C on Si's site near the interface of SiO2 on 4H-SiC(1-100), 1.3 Å into the 4H-SiC from interface 2, at a site bonded to 3 C + 1 O | HISS (remark: one site in one model; includes a wider rearrangement of the stack; its rebonding leaves an atom further out short of a bond; the same calculation in HSE06 missed its lab check) | effective Hubbard correlation energy U of the defect at charge +1 0.93 eV
As_Sn defect in a free-standing 1T-SnSe₂ monolayer | rev-vdW-DF2 (remark: not checked against measurements) | neutral formation energy referenced to solid As and α-Sn 1.35 eV
BAs (boron arsenide) in F4̄3m, cubic, substitutional N on the As site at the B-core 90° Shockley partial, Burgers vector 1/6⟨112⟩, line along ⟨110⟩, glide plane (111), core structure: glide set, with the double-period reconstruction, one defect per 13.5 Å of line | DFT (r2SCAN) | shortest interatomic distance from N in the bulk crystal (charge state 0) 1.72 Å | q_Löwdin(N), bulk, defect charge 0 -0.29 e | bulk defect relaxation volume (q = 0) -18.4 Å^3
a 5-atom In cluster on bare C54-TiSi2(001), lowest form found, unreacted with the surface | DFT (PBEsol) (remark: the same calculation in r2SCAN+rVV10 missed its lab check; rests on an intact structure that is metastable against reacting with the surface; the thin slab distorts; the surface is metastable, as it has a lower form) | average adatom–adatom binding energy per atom of the cluster, isolated-adatom reference (positive = attractive) 0.27 eV | E_(N−1) + E1 − EN (adsorbed clusters and isolated adatom) 0.30 eV | energy to split into supported clusters of 3 and 2 atoms 0.21 eV
bare Pd(111), adsorbed product of the step CoCp(CO)2 → Co(C5H5)(CO)* + CO*, coverage 0.95 per nm² | r2SCAN on r2SCAN+rVV10 geometries (remark: may be in another magnetic state; the product may have lower forms) | surface work function in the presence of the adsorbate 4.65 eV
bilayer of a-ZrO₂ on top of a-Al₂O₃, O atom (bonded to 1 Al at 1.75 Å and 2 Zr at 2.09 to 2.13 Å; 2.3 Å from the defect's centre; 0.4 Å into the amorphous Al2O3 from the interface) at an O vacancy (charge 0; 2.0 Å into the amorphous Al2O3 from the interface) in a stack | hybrid DFT (HSE06) (remark: one small model of the interface) | net charge on O from ground-state IAO population analysis -0.83 e
F-43m CdTe containing 2.3×10²⁰ cm⁻³ of Al_Cd defects (1.56% of Cd sites), periodic impurity array (q = 0), undoped r2SCAN+rVV10 latt. params., w/o SOC | DFT (r2SCAN) (remark: the same calculation in HSE06 missed its lab check) | Burstein–Moss shift ΔEBM (undoped host, rigid bands, same electron concentration) 0.850 eV | rigid-band electron optical effective mass of the undoped host at equal carrier density 0.275 mₑ | bare plasma energy for the same number of electrons in the rigid bands of the undoped host 1.06 eV
Ti on the Al site at the CSL interface between Al-terminated θ-CuAl₂(001) and TiN(001), areal solute density 1/0.72 nm⁻², commensurate 1:4 surface cells, θ = 0°, ε(TiN) = 0.3%, 0.3% | DFT (PBEsol) (remark: the same calculation in r2SCAN missed its lab check; an idealized interface, with no sites tried inside the TiN) | Rice-Wang change in cleavage work per impurity atom (negative when embrittling), impurity left on the CuAl₂ side of the cleaved interface 0.31 eV
AlI₃ on dmap-precovered (2.2 nm⁻²) Al-terminated θ-CuAl₂(001), 1.83 nm² cell, dmap: 1-dimethylamino-2-propoxide | RPBE//rev-vdW-DF2 (remark: the same calculation in rev-vdW-DF2 missed its lab check on clean surfaces; the surface itself rearranges) | binding energy to the surface (negative if bound) -0.22 eV
hydrolysis of the Zr–O bond in the ZrO₂ cluster model Zr(OH)₃-OZr(OH)₃ by H2O in aqueous solution, hydrolysis in pure water, 4 additional explicit water molecules | ωB97M-V/SMD//B3LYP-D4 (remark: this method missed its lab check; includes the metal's uptake of water; the metal may hold too few waters; forms with a further bridge, which can be much lower, were left out) | electronic energy ΔE of the prereaction complex referenced to the free reactants -163.0 kJ mol⁻¹ | ΔE‡ for Zr–O cleavage relative to separated reactants -108.1 kJ mol⁻¹ | electronic energy change from the isolated reactants to the product complex -132.4 kJ mol⁻¹
bixbyite In2O3 in Ia-3, vacancy of In next to a vacancy of O, on the In site with 6 O neighbours at a mean 2.19 Å, net spin 1 μB at charge +2 and 0 μB at charge +1 | hybrid DFT (HSE06) (remark: one charge is never the lowest (negative U)) | (+2/+1) defect level above the top of the valence band 1.61 eV | (+2/+1) defect level below the bottom of the conduction band 0.99 eV
C diffusion along the Σ7 (321)[-111] symmetric tilt grain boundary in fcc Ir | DFT (r2SCAN) (remark: this method missed its lab check) | energy difference between substitutional C and the most stable state of C there 0.83 eV | relative stability of the C interstitial (energy above the lowest-energy C state there) 0.00 eV
amorphous Al2O3 with 7.2 OH per nm², C atom (in a molecule with no bond to the surface; bonded to H and 2 C; one of 5 alike) of intact adsorbed PhSH, coverage 0.90 per nm² | HSE06 ΔSCF on r2SCAN+rVV10 geometries (remark: not checked against measurements; one small patch, and a learned potential made the glass; the surface is metastable, as it has a lower form) | core-level C 1s binding-energy shift (relative to C bonded to H and 2 C in gaseous PhSH, a mean over 5 such atoms) -0.19 eV
Si(110) covered with hydrogen except at the reacting site, band of the Ge-H stretch of GeH bonded to Ge and two Si (one mode per cell) at the reacting site after the step GeH4(g) → GeH3* + H* (at two bonded surface atoms (bare Ge and bare Ge)), in-plane cell area of 1.3 nm² | rev-vdW-DF2 (remark: not checked against measurements; the product may have lower forms) | IR intensity per cell from the dynamic dipole normal to the surface 10 km/mol
Rh2Si in Pnma, cleavage on the (100) plane, Co2Si-type structure, axes b < a < c, cut between atomic planes 0.72 Å apart, with Rh outermost on both sides | r2SCAN+rVV10 on r2SCAN geometries (remark: not checked against measurements) | relaxed W_sep (1×1 cell, total for the two surfaces) 5.23 J m-2 | rigid decohesion energy (sum over both surfaces, no relaxation) 5.73 J m-2 | rigid-block cohesive strength estimated at the separation of maximum traction in r2SCAN 31.8 GPa
TaN (tantalum nitride) in P6̄m2, hexagonal, Sb diffusion by exchange with a vacancy, substitutional on the Ta site, paired with V_Ta | PBEsol on r2SCAN geometries (remark: not checked against measurements) | vacancy–solute binding energy, positive for attraction 0.51 eV
gaseous AlMe2(OtBu), name: (tert-butoxo)dimethylaluminium | G0W0@ωB97X-D3(BJ)//ωB97X-D3(BJ) (remark: not checked against measurements) | negative of the energy of occupied level 14 relative to vacuum, counted from the highest, degenerate levels grouped 22.4 eV | negative of the energy of occupied level 15 relative to vacuum, counted from the highest, degenerate levels grouped 24.7 eV | negative of the energy of occupied level 16 relative to vacuum, counted from the highest, degenerate levels grouped 30.0 eV
MoF₆ adsorbed on Mo(321) already carrying 7.2 CO adsorbates per square nanometre, in-plane cell area 1.11 nm² | RPBE//rev-vdW-DF2 (remark: the same calculation in rev-vdW-DF2 missed its lab check on clean surfaces; the layer rearranges into a higher form than its reference, and a lower one may exist; an adsorbed state may be short-lived) | binding energy to the surface (negative if bound) -0.64 eV
OH-terminated anatase TiO₂(001) (4.7 terminal OH nm⁻²), C atom (in C12H21O2Ti; bonded to 3 C and Ti; one of 5 alike) of the adsorbed product of the step O-H* + Ti(C5Me5)(OMe)3 → O-Ti(C5Me5)(OMe)2* + MeOH, coverage 0.78 × 10¹⁴ cm⁻² | r2SCAN+rVV10 (remark: the real surface's full reconstruction is left out; the product may have lower forms) | shortest C–C bond length 1.41 Å | upper end of the C–C bond-length range 1.49 Å | C–Ti bond length 2.38 Å | height relative to the topmost heavy atom of the surface before adsorption 3.4 Å
CH₃OH* → CH₃O* + H* on Ru(101̄5) with 1.2 2,4-dimethylpentadienyl ligands per nm² preadsorbed, 1.69 nm² cell, dmpd: 2,4-dimethylpentadienyl | harmonic transition-state theory on optB88-vdW//rev-vdW-DF2 (remark: the same calculation in rev-vdW-DF2 missed its lab check on clean surfaces' barriers; any barrier to entering the layer is left out) | log10 of the probability of reaction per impinging gas molecule at 300 °C, provided the layer does not block it 0.0
Cl-covered monoclinic HfO₂(1̄11) with 2.3 terminal (on-top) and 6.9 bridging Cl per nm², recoil ejection of HfCl from the surface, E_recoil = 22.82 eV applied to HfCl as a whole along the outward surface normal, 5 Hf-O and 1 Hf-Cl surface bonds, Hf 2.30 Å below the topmost atom, 1.31 nm² cell, 0 K, single trajectory, desorbing fragment = kicked atoms and any ligands dragged along, minus those lost | r2SCAN molecular dynamics | magnetic moment within the departing fragment's atomic spheres at 109.73 fs 0.00 μB | magnetic moment within the departing fragment's atomic spheres at 139.9 fs 0.00 μB | magnetic moment within the departing fragment's atomic spheres at 172.9 fs 0.00 μB | magnetic moment within the departing fragment's atomic spheres at 211.9 fs 0.00 μB | magnetic moment within the departing fragment's atomic spheres at 259.9 fs 0.00 μB | magnetic moment within the departing fragment's atomic spheres at 307.9 fs 0.04 μB
galena (lead(II) sulfide), Al in an interstitial position | HSE06 + a hydrogenic model with r2SCAN's band mass (remark: a lower state may be missing; spin-orbit coupling matters here, and is left out; this method missed its lab check) | (+3/+2) defect level above the top of the valence band 0.80 eV | (+3/+2) defect level below the bottom of the conduction band 0.00 eV | (+2/+1) defect level above the top of the valence band 0.80 eV | (+2/+1) defect level below the bottom of the conduction band 0.00 eV | (+1/0) defect level above the top of the valence band 0.80 eV | (+1/0) defect level below the bottom of the conduction band 0.00 eV
aqueous half-reaction [Ir(NH3)2(H2O)4]⁴⁺ + e⁻ ⇌ [Ir(NH3)2(H2O)4]³⁺ | ωB97M-V/SMD//B3LYP-D4 with 12 explicit outer waters (remark: the method's mean absolute error on like measurements is 0.19 V; a species often fell apart among outer waters) | standard electrode potential relative to the standard hydrogen electrode (SHE) 2.14 V
rearranged amorphous Si₃N₄ with F and NH, one impact of a neutral 25 eV He atom, vertical incidence, aimed 0.1 Å from the highest Si, line passing 0.69 Å from an F at z = +0.6 Å and 0.10 Å from an Si at z = −0.8 Å (z up from the top), slab 0 K, depth below the host's top atom, negative above | r2SCAN molecular dynamics (remark: one trajectory, not a mean; a learned potential made the glass) | potential energy change at 96.2 fs 7.14 eV | potential energy change at 217 fs 7.11 eV
InSb (F-43m) with C on 3.12% of the Sb sites (4.5×10²⁰ cm⁻³), periodic array of neutral dopants, at the undoped r2SCAN+rVV10 lattice, no spin-orbit coupling | TASK on r2SCAN geometries (remark: not checked against measurements) | doping-induced valence band edge shift (aligned at the host cores) 0.012 eV | spectral weight retained by the valence band edge 96 % | projection of the VBM state onto C 1.2 % | shift of the conduction band minimum on doping, referenced to the host atomic cores -0.239 eV | spectral weight retained by the conduction band edge 85 % | C character at the bottom of the conduction band 3.4 %
O vacancy with added F near the HfO₂/Si(001) interface, 1.1 Å deep in a-HfO₂ from interface 1 (top (001) surface of Si) | HISS (remark: one site in one model; includes a wider rearrangement of the stack; not checked against measurements) | F binding energy at fixed charge state q = 0 (free-atom reference, positive = bound) 4.36 eV | BE relative to gas-phase atomic F (EC − EF = 0 in Si, positive = favorable binding) 5.23 eV
bare Cu(111), adsorbed product of the step WCl4* → WCl3* + Cl* (earlier: WCl5 dissociates at its bond to Cl), coverage 1.14 per nm² | r2SCAN on r2SCAN+rVV10 geometries (remark: the product may have lower forms) | surface work function in the presence of the adsorbate 5.02 eV
gas-phase reaction Ru(CH2CHCHCH2)(C6H5C2H5) + NH₂ ⟶ Ru(cyclo[C(CH₂CH₂)CHCHCHCHCH])(CH₂CHCHCH₂) + NH₃, an abstraction, PhEt: ethylbenzene | transition-state theory with Eckart tunneling on PW6B95-D3(BJ)//ωB97X-D3(BJ) (remark: not checked against measurements) | decadic logarithm of the reaction rate constant in cm³ per molecule per second at 100 °C in the high-pressure limit -16.5 | decadic logarithm of the reaction rate constant in cm³ per molecule per second at 200 °C in the high-pressure limit -16.1 | decadic logarithm of the reaction rate constant in cm³ per molecule per second at 300 °C in the high-pressure limit -15.7 | decadic logarithm of the reaction rate constant in cm³ per molecule per second at 400 °C in the high-pressure limit -15.4
the gas-phase ligand exchange GeCl4 + Ga(CH3)3 → GeCl3CH3 + Ga(CH3)2Cl | ωB97M-V//ωB97X-D3(BJ) | κ_Eckart (highest TS, 100 °C) 1 | κ_Eckart (highest TS, 200 °C) 1 | κ_Eckart (highest TS, 300 °C) 1 | κ_Eckart (highest TS, 400 °C) 1
TiAl₃ (titanium trialuminide) in I4/mmm, tetragonal, Brᵢ diffusion, resting state: Br_Al + kicked-out Al | r2SCAN+rVV10 on rescaled r2SCAN geometries (remark: not checked against measurements) | classical energy barrier to three-dimensional migration (no ZPE) 1.39 eV | activation energy for three-dimensional migration including r2SCAN zero-point energy 1.39 eV
substitutional C on the Ga site near the interface of Al₂O₃ on GaN(0001), 5.9 Å deep in GaN, interface 1, Ga-face (0001) GaN/Al₂O₃ | TASK (remark: one site in one model; the same calculation in HSE06 missed its lab check) | (+1/0) charge transition level above the VBM of GaN 2.77 eV
amorphous Ga₂O₃ (a-Ga₂O₃), Ga atom (bonded to 4 O; 3.50 Å from the defect) at an O vacancy with one H 3.0 Å away (charge -1; as H on metal; the missing O was bonded to 3 Ga; the metals nearest to the vacant site are Ga at 1.0 Å, Ga at 1.8 Å, Ga at 2.5 Å, Ga at 3.0 Å and Ga at 3.2 Å) | DFT (r2SCAN) (remark: such values missed their lab check; a learned potential made the glass; metals trap two of the electrons; includes a lasting rearrangement of the glass; the sign means little, as η is near 1) | ⁷¹Ga quadrupole coupling C_Q (eQV_zz/h) 12.7 MHz | electric field gradient asymmetry parameter 0.99